First-principles data

Sr24SnGe7O40 (space group Imm2) by r²SCANh => E_form -2.74 eV atom⁻¹
Sr2CdIn3 (space group Cm) by r²SCAN+rVV10 => E_form -0.57 eV atom⁻¹
HfZr3C2 (space group R-3m) by r²SCAN+rVV10 => E_form -0.76 eV atom⁻¹
ScInS3 (space group Cmc21) by DFT (r2SCAN) => E_form -1.44 eV atom⁻¹